{"compound": "orthorhombic ZnSn2O5", "space_group": "Cmcm", "system": "interstitial hydrogen atom, under the most favorable growth conditions for the defect", "method": "r2SCAN with HSE06 band edges", "energy of formation for net charge +1 with the electron chemical potential at the VBM [eV]": -2.02, "energy of formation for net charge 0 with the electron chemical potential at the VBM [eV]": 0.69}
{"compound": "rhombohedral Y3ScO6", "space_group": "R-3", "system": "nitrogen at the oxygen position, 18f position, fractional coordinates 0.03, 0.21, 0.4, synthesis conditions most favouring the defect", "method": "r2SCAN with HSE06 band edges", "energy of formation for net charge +3 with the electron chemical potential at the VBM [eV]": -1.76, "energy of formation for net charge +2 with the electron chemical potential at the VBM [eV]": -0.86, "energy of formation for net charge 0 with the electron chemical potential at the VBM [eV]": 2.38, "energy of formation for net charge -1 with the electron chemical potential at the VBM [eV]": 4.75}
{"compound": "tavorite-type V(PO4)F(1 1 1)", "system": "top layer O (out of OF), then PO, from the bulk band edges", "method": "r2SCAN+U", "electron affinity χ [eV]": 6.16}
{"compound": "tetragonal AgIn3P2Te2", "space_group": "P-4m2", "system": "interstitial hydrogen atom", "method": "r2SCAN+rVV10 with HSE06 band edges", "(+/-) charge transition level above the VBM [eV]": 0.57, "(+/-) charge transition level below the CBM [eV]": 0.15}
{"compound": "CaFe2O4-type SrIn2O4", "system": "lanthanum at the strontium position, under the most favorable growth conditions for the defect", "method": "r2SCAN with HSE06 band edges", "remark": "further charges may be stable", "defect formation energy at mid-gap [eV]": -1.12}
{"compound": "tetragonal Zr3TiO8(1 1 2)", "space_group": "I-42m", "system": "top layer O, then O and 2 O, from the bulk band edges", "method": "HSE06", "electron affinity χ [eV]": 2.81}
{"compound": "triclinic Na2Ca3Si6O16", "space_group": "P-1", "system": "small electron polaron", "method": "r2SCAN", "remark": "no self-trapped carrier was found", "polaron stabilization energy [eV]": 0.00}
{"compound": "Ta2FePtSn2", "space_group": "I-42d", "method": "r2SCAN with HSE06 band edges", "Fermi-level limit for hole doping measured upward from the top of the valence band [eV]": 0.55, "n-type doping limit below the CBM [eV]": 0.51}
{"compound": "m-ZrO2", "system": "complex of aluminum at the zirconium position and silicon at the zirconium position", "method": "HSE06", "remark": "the host may rearrange around Al_Zr–Si_Zr(+2); shallow levels aren't counted", "most positive stable net charge [e]": 2}
{"compound": "alpha-KHF2", "system": "potassium-site vacancy", "method": "r2SCAN with HSE06 band edges", "remark": "further charges may be stable", "zero-phonon transition energy for electron capture by the q = 0 defect [eV]": 6.37, "structural relaxation energy after a defect of charge 0 captures an electron [eV]": 3.75, "peak photon energy emitted if electron capture by the 0 charge state is radiative [eV]": 2.62, "FWHM at 300 K of the luminescence from electron capture by a centre of charge 0 [eV]": 1.60}
{"compound": "CuGaGeTe4", "space_group": "I-4", "system": "(101) surface, ending in Te over Cu, from the bulk band edges", "method": "HSE06", "ionization potential (IP) [eV]": 5.57}
{"compound": "double perovskite Ba2NiMoO6", "space_group": "Fm-3m", "system": "(110) surface, ending in 2 O over Ba2NiMoO2", "method": "r2SCAN+U", "site-projected magnetic moment of the outermost Ni atoms [μB]": 1.59}
{"compound": "rock-salt ZrN", "space_group": "Fm-3m", "system": "(110) surface, ending in ZrN over ZrN", "method": "r2SCAN", "mean in-plane tensile surface stress [N/m]": 1.3}
{"compound": "Ba2YAg5S6", "space_group": "C2/m", "system": "(010) surface, ending in Ba2YAg5S6 over Ba2YAg5S6", "method": "r2SCAN", "surface formation energy [J m-2]": 0.65}
{"compound": "tetragonal Mg2B24C(1 1 0)", "space_group": "P-4n2", "system": "top layer half a plane of B, then Mg", "method": "r2SCAN", "work function [eV]": 3.73}
{"compound": "orthorhombic CaY3In2(1 0 0)", "space_group": "Pmma", "system": "top layer Y2In2, then CaY and, on the other side, top layer CaY, then Y2In2", "method": "r2SCAN", "avg. surface energy γ_s [J m-2]": 0.99, "mean direction-averaged surface stress (tensile positive) [N/m]": 0.9}